DFT results

hafnium oxide (No. 29), (Ta_Hf–Sc_Hf) defect complex, charge +1, spin 1/2, about C1 symmetry, nucleus: Hf with 7 O at 2.01 to 2.24 Å, 2.24 Å from the atom with the most spin / r2SCAN on HSE06 geometries (remark: the electron may be partly the host's own) / net spin on the atom (in its Voronoi cell) -0.012 electrons
h-BN (P63/mmc), Al on B's site next to Be on B's site, at the measured lattice, charge 0, spin 1/2, about C1 symmetry, nucleus: Al with 4 N at 1.75 to 2.03 Å, part of the defect, 1.79 Å from the atom with the most spin / HSE06 hybrid DFT / net spin on the atom (in its Voronoi cell) 0.008 electrons / net s spin on the atom (in its PAW sphere) -0.004 electrons / net p spin on the atom (in its PAW sphere) 0.003 electrons / net d spin on the atom (in its PAW sphere) 0.011 electrons
wurtzite GaN (P63mc), Mn on Ga's site next to interstitial N, charge 0, spin 5/2, about C1 symmetry, nucleus: Ga with 4 N at 1.92 to 1.96 Å, 3.13 Å from the atom with the most spin / PBEsol on HSE06 geometries (remark: a state with opposed spins is lower; not HSE06's ground state) / net spin on the atom (in its Voronoi cell) 0.013 electrons
hexagonal lanthanum oxide (No. 164), Sn_La center, charge 0, spin 1/2, about C3v symmetry, nucleus: La with 7 O at 2.38 to 2.76 Å, 5.33 Å from the atom with the most spin, mean of 3 alike / HSE06 hybrid DFT (remark: this charge is never the stable one) / net spin on the atom (in its Voronoi cell) 0.000 electrons
alpha-Al2O3 (R-3c), Pb on Al's site, charge 0, spin 1/2, about C3 symmetry, nucleus: Pb with 6 O at 2.10 to 2.33 Å, part of the defect and with the most spin / r2SCAN on HSE06 geometries / net spin on the atom (in its Voronoi cell) 0.326 electrons
zinc-blende silicon carbide, Ag_Si center, 3C polytype, charge -2, spin 1/2, about C3v symmetry, nucleus: Si with 4 C at 1.84 to 1.91 Å, 1.84 Å from the atom with the most spin, mean of 3 alike / HSE06 hybrid DFT / net spin on the atom (in its Voronoi cell) 0.008 electrons / net s spin on the atom (in its PAW sphere) -0.003 electrons / net p spin on the atom (in its PAW sphere) -0.006 electrons / net d spin on the atom (in its PAW sphere) 0.009 electrons
monoclinic zirconia (No. 14), Tc_Zr center, charge 0, spin 3/2, about C1 symmetry, nucleus: Zr with 7 O at 2.06 to 2.29 Å, 3.36 Å from the atom with the most spin / PBEsol on HSE06 geometries / net spin on the atom (in its Voronoi cell) 0.013 electrons
zinc-blende gallium phosphide, (O_P–Mg_Ga) defect complex, charge -1, spin 1/2, about Cs symmetry, nucleus: P with 4 Ga at 2.35 to 2.37 Å, 2.36 Å from the atom with the most spin, mean of 2 alike / r2SCAN on HSE06 geometries / net spin on the atom (in its Voronoi cell) 0.066 electrons
zinc-blende SiGe (No. 216), Cd_Si center, an ordered alloy, charge 0, spin 1, about C3v symmetry, nucleus: Ge with 3 Si at 2.36 to 2.38 Å and 1 Cd at 2.60 Å, with the most spin, mean of 3 alike / PBEsol on HSE06 geometries (remark: the ground state is unsure; probably depends on the cell's size) / net spin on the atom (in its Voronoi cell) 0.155 electrons
diamond cubic Si (Fd-3m), S on Si's site, charge +1, spin 1/2, about Td symmetry, nucleus: Si with 4 Si at 2.35 to 2.37 Å, 3.77 Å from the atom with the most spin, mean of 12 alike / r2SCAN on HSE06 geometries / net spin on the atom (in its Voronoi cell) 0.009 electrons
w-aluminum nitride, (Y_Al–Hf_Al) defect complex, charge -1, spin 1, about Cs symmetry, nucleus: Hf with 5 N at 2.08 to 2.85 Å, part of the defect and with the most spin / HSE06 hybrid DFT / net spin on the atom (in its Voronoi cell) 0.655 electrons / net s spin on the atom (in its PAW sphere) 0.006 electrons / net p spin on the atom (in its PAW sphere) 0.021 electrons / net d spin on the atom (in its PAW sphere) 0.413 electrons
alpha-quartz SiO2 (P3221), S on O's site next to a vacancy of O, charge -1, spin 1/2, about C1 symmetry, nucleus: Si with 2 O at 1.66 to 1.69 Å, 1 S at 2.15 Å and 1 Si at 2.37 Å, with the most spin / PBEsol on HSE06 geometries (remark: a lower, rearranged state exists) / net spin on the atom (in its Voronoi cell) 0.312 electrons
HZO (No. 7), (H_i–La_Zr) defect complex, polar orthorhombic phase, Hf and Zr in alternate (001) planes, charge +1, spin 1/2, about C1 symmetry, nucleus: La with 8 O at 2.30 to 2.91 Å and 1 H at 2.92 Å, part of the defect, 2.31 Å from the atom with the most spin / DD-PBE0 on HSE06 geometries (remark: a lower, rearranged state exists) / net spin on the atom (in its Voronoi cell) 0.033 electrons
zinc-blende GaAs (F-43m), interstitial W, charge +3, spin 3/2, about Td symmetry, nucleus: Ga with 4 As at 2.44 to 2.47 Å, 6.23 Å from the atom with the most spin, mean of 12 alike / PBEsol on HSE06 geometries / net spin on the atom (in its Voronoi cell) 0.003 electrons
diamond-cubic Ge (Fd-3m), interstitial Co, at the measured lattice, charge +1, spin 1, about Td symmetry, nucleus: Co with 10 Ge at 2.52 to 2.85 Å, part of the defect and with the most spin / DD-PBE0 on HSE06 geometries / net spin on the atom (in its Voronoi cell) 1.700 electrons
zinc-blende InP (F-43m), N on P's site next to interstitial H, charge 0, spin 1/2, about C3v symmetry, nucleus: P with 4 In at 2.55 Å, 2.55 Å from the atom with the most spin, mean of 3 alike / PBEsol on HSE06 geometries / net spin on the atom (in its Voronoi cell) 0.058 electrons
hafnium silicate (No. 141), Cu_Hf center, charge +1, spin 2, about C1 symmetry, nucleus: Cu with 5 O at 1.93 to 2.06 Å, part of the defect and with the most spin / PBEsol on HSE06 geometries (remark: a lower, rearranged state exists) / net spin on the atom (in its Voronoi cell) 0.942 electrons
beta-gallium oxide, (Sn_Ga–Be_Ga) defect complex, charge +1, spin 1/2, on the Ga site with 4 O at a mean 1.84 Å and the Ga site with 6 O at a mean 2.00 Å, about Cs symmetry, nucleus: Sn with 6 O at 2.02 to 2.09 Å, part of the defect, 3.58 Å from the atom with the most spin / DD-PBE0 on HSE06 geometries / net spin on the atom (in its Voronoi cell) 0.000 electrons